DFT results

gaseous FeF2(CO)3⁺, sextet, cation of: tricarbonyldifluoroiron
functional: B2GP-PLYP-D3(BJ)//ωB97X-D3(BJ)
remark: a ground state's spin is unsure
ΔEel(sextet → quartet): 0.17 eV

gaseous InF3(CO), name: carbonyltrifluoroindium
functional: ωB97X-D3(BJ)
ZPVE: 0.328 eV
lowest harmonic vibrational wavenumber: 39 cm⁻¹
highest vibrational frequency in the harmonic approximation: 2326 cm⁻¹

(111)-oriented Si slab terminated with one Cl per top atom and then given 7.8 F-for-Cl substitutions per nm², recoil ejection of SiF from the surface, whole SiF group kicked along the outward surface normal, 3 Si–Si bonds to the surface, group's Si atom 1.61 Å below the topmost atom, 1.15 nm² cell, 0 K
functional: r2SCAN
mean length of its Si-Si bonds to the surface (before the kick): 2.34 Å
Si-F bond length within the group (before the kick): 1.61 Å
pre-recoil total Bader charge of the fragment: -0.06 e

wurtzite Al0.83Sc0.17N with In on 16.7% of the cation sites, stress-free, one quasi-random Al32Sc8In8N48 cell, single domain
functional: r2SCAN
remark: the same calculation in r2SCAN+rVV10 missed its lab check
33 component of the piezoelectric strain tensor d: 8.9 pm/V
31 component of the piezoelectric strain tensor d: -3.7 pm/V
15 component of the piezoelectric strain tensor d: -3.5 pm/V
piezoelectric strain coefficient d33,f of a laterally clamped film, along c: 5.84 pm/V

interstitial Cu in amorphous Na₂Si₂O₅, +1 charge state, average over supercells
functional: r2SCAN
remark: not checked against measurements; a learned potential made the glass; a saddle is unconfirmed; a lower path may be missing
barrier for 10 Å migration out of its deepest site: 1.87 eV

wurtzite BeO in P63mc, C on Be's site, charge -4, C relaxed off the site, like an interstitial beside a vacancy, no free-carrier scattering, 1e20 defects/cm³
functional: HSE06 (partly with r²SCAN force constants) + T-matrix and Boltzmann transport
remark: the same calculation in r2SCAN missed its lab check on dopants that give free carriers
mode-averaged phonon scattering rate at 3 THz due solely to defect-induced mass disorder: 0.0052 ns⁻¹
mode-averaged phonon scattering rate at 4 THz due solely to defect-induced mass disorder: 0.017 ns⁻¹
mode-averaged phonon scattering rate at 6 THz due solely to defect-induced mass disorder: 0.097 ns⁻¹
mode-averaged phonon scattering rate at 8 THz due solely to defect-induced mass disorder: 0.38 ns⁻¹
mode-averaged phonon scattering rate at 12 THz due solely to defect-induced mass disorder: 3.1 ns⁻¹
mode-averaged phonon scattering rate at 16 THz due solely to defect-induced mass disorder: 3.2 ns⁻¹

aqueous conversion of [Hg(H2O)6]²⁺ (octahedral, singlet) to [Hg(H2O)7]²⁺ (capped octahedral, singlet), liquid water as the balancing species
functional: PBE0-D3(BJ)/SMD//B3LYP-D4 with no outer waters
remark: not checked against measurements
standard-state Gibbs free energy change (25 °C): 9.0 kJ/mol

2H-molybdenum diselenide, point defect Hᵢ
functional: r²SCAN+rVV10 with HSE06 band edges
remark: such peaks were too low in GaN; not checked against measurements
Eem (radiative h⁺ capture, initial charge 0): 0.92 eV

GeAsSe in Pnna, interstitial Ni
functional: HSE06
remark: a lower state may be missing; less sure for a partly filled d or f shell; this method missed its lab check
(0/+) CTL above the VBM: 1.49 eV
(0/+) CTL below the CBM: 0.82 eV

Mo(cyclo[CCHCHCHCHCH])(CO)3 adsorbed on Mo(110) precovered with 11.4 O per nm², simulation cell of 1.75 nm² in the surface plane
functional: r²SCAN+rVV10//rev-vdW-DF2
remark: the same calculation in rev-vdW-DF2 missed its lab check on clean surfaces; the layer has a lower arrangement that the search missed
formation energy relative to Mo(s), CH₄(g), H₂O(g) and H₂(g): 12.96 eV
coverage-induced change in adsorption energy from the clean surface (positive if weaker): 4.24 eV

low-density a-InGaZnO₄ (ρ = 4.75 g/cm³), O atom (neighbours Zn at 1.92 Å (which has 4 O), In at 2.09 Å (4 O), In at 2.45 Å (6 O), In at 2.48 Å (5 O); 2.73 Å from the defect) at an O vacancy (charge +2; the missing O was bonded to 2 In and 1 Zn; nearest metals In at 2.2 Å, Zn at 2.3 Å, In at 2.4 Å, Ga at 3.2 Å and In at 3.5 Å), smeared by 1 eV, energy axis anchored to the peak position measured for ZnO
functional: r²SCAN with half a core hole
remark: not checked against measurements; a learned potential made the glass; includes a lasting rearrangement of the glass
O K-edge XANES peak height (absolute cross section, peak 1 of 4): 1.02 Mb
O K-edge XANES peak height (absolute cross section, 2nd of 4 peaks): 0.71 Mb
maximum cross-section of the 3rd of 4 peaks in the O K-edge absorption spectrum: 0.88 Mb
O K-edge absorption cross section at the 4th of 4 peaks: 0.51 Mb

amorphous HfO₂ with 6.7×10¹⁴ OH/cm², reaction C4H10O3P* + H2 → BuPO3H2 + H* at a full inhibitor layer of butylphosphonic acid (bound by BuPO3H2 + OH* → PC4H10O3* + H2O; 3.3 per nm²), in-plane cell area 1.19 nm², pressure of the gas 10 Pa
functional: transition-state theory on ωB97M-V//r²SCAN+rVV10
remark: r2SCAN+rVV10 missed its lab check on layers' densities and losses; one patch of a glass that a learned potential made
Arrhenius activation energy Ea with the adsorbed state as initial state, T = 250 °C: 1.84 eV
log10 of the surface reaction rate constant relative to the adsorbed state, k in s⁻¹, T = 250 °C: -9.2
log10 of the reaction probability at 250 °C: -31.6

gaseous Ag(C2H4), name: (ethylene)silver
functional: r²SCAN-D4//ωB97X-D3(BJ)
remark: not checked against measurements
ionisation energy (vertical): 6.59 eV
adiabatic ionization energy: 6.16 eV
VEA: 0.67 eV
EA_ad (anion is a loosely bound fragment complex): 1.17 eV
vertical detachment energy of the anion (weakly bound fragments): 1.30 eV

amorphous In-Ga-Zn oxide (In:Ga:Zn = 1:3:2), O atom (bonded to 1 Ga and 3 Zn; 1.96 Å from the defect) at an O vacancy holding one H (charge -1; as H on metal; the missing O was bonded to 1 In, 1 Ga and 2 Zn; nearest metals Ga at 1.5 Å, Zn at 1.9 Å, Zn at 2.6 Å, In at 2.7 Å and Ga at 3.6 Å)
functional: LAK on r²SCAN geometries
remark: such values missed their lab check; a learned potential made the glass; it may ionize in a larger cell; metals trap two of the electrons, and in HSE06 such forms are almost never as stable as charge +1
¹⁷O QCC (C_Q): 3.13 MHz

α-cristobalite SiO₂(101) surface with 4.9 single silanol groups per nm², N atom (in C16H42N4Zr; bonded to H, 2 C and Zr) of reacted Zr(NEt2)4 (turned into C16H42N4Zr (with H2 from the slab, on O)), adsorbed at a surface density of 0.61 × 10¹⁴ per cm²
functional: PBEsol ΔSCF on r²SCAN+rVV10 geometries
remark: its lab check passed, but had no case like this; other products may be lower
binding energy Eb of the nitrogen 1s level with respect to the vacuum level of the surface without adsorbates (calibrated to one measured line): 405.65 eV

gaseous AuS, name: gold monosulfide
functional: r²SCAN-D4//ωB97X-D3(BJ)
remark: not checked against measurements
ionisation energy (vertical): 8.97 eV
adiabatic ionization energy: 8.95 eV
VEA: 2.35 eV
adiabatic EA: 2.35 eV
anion VDE: 2.36 eV

the gas-phase dissociation VOF2 → VOF + F
functional: PBE0-D3(BJ)//ωB97X-D3(BJ)
remark: not checked against measurements
0 K bond dissociation energy: 5.45 eV

amorphous HfO₂ film with TiN(001) top and bottom electrodes and 5.2 × 10¹⁴ cm⁻² of extra oxygen, mean line of the regular Hf atoms 3 to 5.5 Å from the metal in the amorphous HfO2 in a stack
functional: PBEsol on r²SCAN geometries
remark: one small model of the interface; the stack has a lower, rebuilt form; the frozen core made Hf's shifts 21% too large in test molecules
site-to-site standard deviation of the initial-state Hf 4f binding energy shift: 0.24 eV

[Si(C₂H₄NO₂)₂(OH)₄]2- in aqueous media, octahedral, singlet, ligand bound by 2 amine N; ligand, in any protonation state: glycinate
functional: B3LYP-D4/C-PCM with no outer waters
O–H bond length of the H with the most positive partial charge: 0.965 Å
zero-point vibrational energy: 520.8 kJ/mol
coordination number of silicon: 6

reaction Ru(dmbd)(CO)3* → Ru(CH3C(CH)C(CH2)CH3)(CO)3* + H* on Ru(0001) precovered with 5.0 O per nm², 1.59 nm² cell, dmbd: 2,3-dimethylbutadiene
functional: harmonic transition-state theory on rev-vdW-DF2
remark: this method missed its lab check on clean surfaces' barriers; may be too fast, as any rise to the separated fragments isn't counted
log10 of the forward rate constant in s⁻¹ at 200 °C: 4.4
log10 of the forward rate constant in s⁻¹ at 300 °C: 6.0
log10 of the forward rate constant in s⁻¹ at 400 °C: 7.1
log10 of the reactive sticking probability at 300 °C, assuming no blocking by the layer: 0.0

RuAl in Pm-3m
functional: PBEsol + non-self-consistent spin-orbit coupling on rescaled r²SCAN geometries
remark: not checked against measurements
area-normalized bulk ballistic conductance G_bal/A along [010] at 300 K: 1.26 ×10¹⁵ S/m²

*AlHBr → *AlH + *Br over W(110)
functional: r²SCAN+rVV10//rev-vdW-DF2
remark: the same calculation in rev-vdW-DF2 missed its lab check
Ea from the adsorbed reactant: 0.33 eV

niobium nitride (NbN) in P6̄m2, point defect Al_Nb
functional: PBEsol on r²SCAN geometries
remark: not checked against measurements
Al impurity formation energy, referenced to bulk Al and bulk Nb: 2.47 eV

single Mo adatom on free-standing pristine graphene under 4% biaxial tensile strain, saddle-point geometry for through-sheet diffusion
functional: r²SCAN+rVV10
absolute out-of-plane displacement from the sheet mid-plane: 0.35 Å
net Bader charge of Mo: 1.47 e
Hirshfeld atomic spin moment, Mo: 0.50 μB
total magnetization: 0 μB
distance of closest approach between Mo and C atoms: 1.93 Å
energy cost of deforming the sheet: 11.46 eV

gas-phase ion-pair formation e⁻ + SnH2(tBu) → SnH2⁻ + tBu⁺ + e⁻
functional: ωB97M-V//ωB97X-D3(BJ)
remark: not checked against measurements
minimum energy thermochemically required for the reaction at 0 K: 6.80 eV

gaseous ZnBr2, name: zinc dibromide
functional: ωB97X-D3(BJ)
Hirshfeld atomic charge of Zn: 0.50 e
Hirshfeld charge q(Br) per atom: -0.25 e

gas-phase ion-pair formation e⁻ + AlMe3(C2H4) → AlMe2(C2H4)⁺ + CH3⁻ + e⁻
functional: r²SCAN-D4//ωB97X-D3(BJ)
remark: not checked against measurements
minimum energy thermochemically required for the reaction at 0 K: 8.89 eV

SiH₂F₂ adsorbed on Si-terminated t-WSi₂(112)
functional: optB88-vdW//rev-vdW-DF2
remark: the same calculation in rev-vdW-DF2 missed its lab check
adsorption energy, with more negative values meaning stronger binding: -0.30 eV
formation energy taking HF(g), SiH₄(g) and H₂(g) as reference states: -2.89 eV

layered Ruddlesden-Popper perovskite Sr₄Ti₃O₁₀, (001) film at -2% biaxial strain, space group Cmce
functional: r²SCAN+rVV10
remark: not checked against measurements
effective CN of Ti atoms: 5.9
maximum Ti displacement from the ideal position: 0.04 Å
maximum O displacement from the ideal position: 0.25 Å

aqueous [Fe(C4H3O6)(H2O)3], octahedral, sextet, ligand bound by 1 alcohol O and 2 carboxyl O, protonated at alcohol O; ligand, in any protonation state: L-tartrate
functional: ωB97M-V/SMD//B3LYP-D4 with no outer waters
Wiberg bond order from Fe to the ligand's alcohol O: 0.59
min. Wiberg BO for Fe–O(carboxyl): 0.29
largest iron–carboxyl oxygen Wiberg bond order: 0.31
min. Fe–O(aqua) Wiberg bond order (WBO): 0.16
WBI_max(Fe–OH₂): 0.19

arsenic–selenium neutral-atom pair in isolation, b = 0 trajectory on the lowest electronic state found, as a function of relative translational energy
functional: scalar-relativistic PBE0
remark: not checked against measurements
minimum interatomic separation R_min in a collision at 1000 eV: 0.602 Å
minimum interatomic separation R_min in a collision at 3000 eV: 0.4189 Å

gaseous Si(SiMe3)Cl3, name: trichloro(trimethylsilyl)silane
functional: ωB97M-V//ωB97X-D3(BJ)
ionisation energy (vertical): 9.74 eV
adiabatic ionization energy: 8.88 eV